Calculated properties

sodium silver oxide (NaAgO) in I4/mmm, no. 139 by r2SCAN shifted to the HSE06 gap → calculated absorption onset energy minus bandgap 0.25 eV, photon energy hν at the 10 per micron onset of direct absorption 3.97 eV, direct absorption coefficient at 589 nm 0.00 per μm, theoretical maximum power conversion efficiency of a 0.5 μm thick solar cell from direct absorption 7.9 %
Rb2TcI4Cl2 in C2/m, no. 12 by r2SCAN+rVV10 shifted to the HSE06 gap → calculated absorption onset energy minus bandgap 0.27 eV, photon energy hν at the 10 per micron onset of direct absorption 2.36 eV, direct absorption coefficient at 589 nm 0.22 per μm, theoretical maximum power conversion efficiency of a 0.5 μm thick solar cell from direct absorption 16.9 %
Te2I in Pnma, no. 62 by r2SCAN+rVV10 shifted to the HSE06 gap → calculated absorption onset energy minus bandgap 0.30 eV, photon energy hν at the 10 per micron onset of direct absorption 1.67 eV, direct absorption coefficient at 589 nm 46 per μm, theoretical maximum power conversion efficiency of a 0.5 μm thick solar cell from direct absorption 22.4 %
lithium nickel palladium oxide (Li2Ni2PdO6) in C2/m, no. 12 by r2SCAN+U shifted to the HSE06 gap → calculated absorption onset energy minus bandgap 0.10 eV, photon energy hν at the 10 per micron onset of direct absorption 3.41 eV, direct absorption coefficient at 589 nm 0.00 per μm, theoretical maximum power conversion efficiency of a 0.5 μm thick solar cell from direct absorption 14.3 %
sodium silver protactinium sulfide (Na2AgPaS4) in P2/m, no. 10 by r2SCAN shifted to the HSE06 gap → calculated absorption onset energy minus bandgap 0.21 eV, photon energy hν at the 10 per micron onset of direct absorption 2.34 eV, direct absorption coefficient at 589 nm 6.4 per μm, theoretical maximum power conversion efficiency of a 0.5 μm thick solar cell from direct absorption 23.0 %
CsIrHBr6 in P1 by r2SCAN+rVV10 shifted to the HSE06 gap → calculated absorption onset energy minus bandgap 0.00 eV, photon energy hν at the 10 per micron onset of direct absorption 0.99 eV, direct absorption coefficient at 589 nm 13 per μm, theoretical maximum power conversion efficiency of a 0.5 μm thick solar cell from direct absorption 31.0 %
potassium lanthanum uranium sulfide (KLaUS4) in Imma, no. 74 by r2SCAN+rVV10 shifted to the HSE06 gap → calculated absorption onset energy minus bandgap 0.25 eV, photon energy hν at the 10 per micron onset of direct absorption 2.85 eV, direct absorption coefficient at 589 nm 0.00 per μm, theoretical maximum power conversion efficiency of a 0.5 μm thick solar cell from direct absorption 7.9 %
silver palladium fluoride (Ag2PdF5) in Immm, no. 71 by r2SCAN shifted to the HSE06 gap → calculated absorption onset energy minus bandgap 0.36 eV, photon energy hν at the 10 per micron onset of direct absorption 2.79 eV, direct absorption coefficient at 589 nm 0.00 per μm, theoretical maximum power conversion efficiency of a 0.5 μm thick solar cell from direct absorption 7.0 %
magnesium nickel chromium oxide (Mg30NiCrO32) in P4/mmm, no. 123 by r2SCAN+U shifted to the HSE06 gap → calculated absorption onset energy minus bandgap 3.62 eV, photon energy hν at the 10 per micron onset of direct absorption 6.99 eV, direct absorption coefficient at 589 nm 0.00 per μm, theoretical maximum power conversion efficiency of a 0.5 μm thick solar cell from direct absorption 0.2 %
MnCr2Se4 in C2/m by r2SCAN shifted to the HSE06 gap → calculated absorption onset energy minus bandgap 0.41 eV, photon energy hν at the 10 per micron onset of direct absorption 1.88 eV, direct absorption coefficient at 589 nm 17 per μm, theoretical maximum power conversion efficiency of a 0.5 μm thick solar cell from direct absorption 22.9 %
potassium ytterbium magnesium phosphide (K2YbMgP2) in P-4m2, no. 115 by r2SCAN+rVV10 shifted to the HSE06 gap → calculated absorption onset energy minus bandgap 0.11 eV, photon energy hν at the 10 per micron onset of direct absorption 1.94 eV, direct absorption coefficient at 589 nm 13 per μm, theoretical maximum power conversion efficiency of a 0.5 μm thick solar cell from direct absorption 28.0 %
cesium potassium tin antimonide (CsKSn2Sb2) in P3m1, no. 156 by r2SCAN+rVV10 shifted to the HSE06 gap → calculated absorption onset energy minus bandgap 0.34 eV, photon energy hν at the 10 per micron onset of direct absorption 1.89 eV, direct absorption coefficient at 589 nm 21 per μm, theoretical maximum power conversion efficiency of a 0.5 μm thick solar cell from direct absorption 17.4 %
Cu6GeWSe8 in P63mc by r2SCAN shifted to the HSE06 gap → calculated absorption onset energy minus bandgap 0.02 eV, photon energy hν at the 10 per micron onset of direct absorption 2.15 eV, direct absorption coefficient at 589 nm 8.9 per μm, theoretical maximum power conversion efficiency of a 0.5 μm thick solar cell from direct absorption 32.4 %
TlFe3(CO3)4 in C2, no. 5 by r2SCAN+U shifted to the HSE06 gap → calculated absorption onset energy minus bandgap 0.01 eV, photon energy hν at the 10 per micron onset of direct absorption 3.23 eV, direct absorption coefficient at 589 nm 6.0 per μm, theoretical maximum power conversion efficiency of a 0.5 μm thick solar cell from direct absorption 18.1 %
copper tantalum sulfide (Cu3TaS4) in Pmn2_1, no. 31 by r2SCAN shifted to the HSE06 gap → calculated absorption onset energy minus bandgap 0.31 eV, photon energy hν at the 10 per micron onset of direct absorption 2.34 eV, direct absorption coefficient at 589 nm 0.82 per μm, theoretical maximum power conversion efficiency of a 0.5 μm thick solar cell from direct absorption 17.5 %
chromium vanadium oxide (CrVO3) in P1, no. 1 by r2SCAN+U shifted to the HSE06 gap → calculated absorption onset energy minus bandgap 0.15 eV, photon energy hν at the 10 per micron onset of direct absorption 3.09 eV, direct absorption coefficient at 589 nm 0.00 per μm, theoretical maximum power conversion efficiency of a 0.5 μm thick solar cell from direct absorption 8.1 %